Computed values

At the a collision-limit estimate on r2SCAN-D4//PBE0-D3(BJ) level, the gas-phase reaction [GaH2(OMe)]2 → 2 GaH2(OMe) (remark: not checked against measurements) shows a log10(k∞,max/s⁻¹) at 200 °C of -1.5, a log10(k∞,max/s⁻¹) at 300 °C of 2.1 and a log10(k∞,max/s⁻¹) at 400 °C of 4.7.
According to B3LYP-D4/C-PCM, the second intermediate in the aqueous cleavage of the Si-Si bond of SiH3-SiH3 (a cluster model of silicon) by HO2⁻ (keeping its O-O bond) (3 further explicit waters, etchant at 1 mol/L, associative path; at this point: with the bond broken and a new group on the center) has an interatomic distance r(Si-Si) for the bond to the departing group of 4.747 Å, a silicon–oxygen distance in the new bond of 1.689 Å and a ∠(new bond, bond to LG) of 45 °.
According to transition-state theory on rev-vdW-DF2//r2SCAN+rVV10, the reaction Si2H6(g) → Si2H5* + H* (dissociative adsorption; Si2H5 goes to the Si atom and H to the As atom) at the two atoms of one dimer (bare Si and bare As) on clean Si(001)-2×1 (2.36 nm² cell) (remark: r2SCAN+rVV10 missed its lab check on barriers; a lower path may exist) has a log rate (base 10, s⁻¹ per free site) with the gas at 1 Torr as the initial state, at 400 °C of -1.1, a log rate (base 10, s⁻¹ per free site) with the gas at 1 Torr as the initial state, at 600 °C of -0.3, a log rate (base 10, s⁻¹ per free site) with the gas at 1 Torr as the initial state, at 800 °C of 0.2, a log rate (base 10, s⁻¹ per free site) with the gas at 1 Torr as the initial state, at 1000 °C of 0.6, a log10 of the rate constant in s⁻¹ from the adsorbed state at 400 °C of 5.3 and a log10 of the rate constant in s⁻¹ from the adsorbed state at 600 °C of 6.9.
According to r2SCAN+rVV10//rev-vdW-DF2, solid Ru(C6H5O)(C5H5) (C6H5O has SMILES [O-]C=C1C=CC=C1) (molecular crystal, space group P212121, 4 formula units per primitive cell, hypothetical packing copied from the Fe analogue) (remark: the same calculation in rev-vdW-DF2 missed its lab check on differences between like compounds; melting and decomposition are ignored) has a base-10 logarithm of the vapor pressure in Pa at 25 °C of -2.2, a base-10 logarithm of the vapor pressure in Pa at 50 °C of -0.8, a base-10 logarithm of the vapor pressure in Pa at 100 °C of 1.4, a base-10 logarithm of the vapor pressure in Pa at 150 °C of 3.1 and a temperature giving 1 Torr saturation vapor pressure over the solid of 392 K.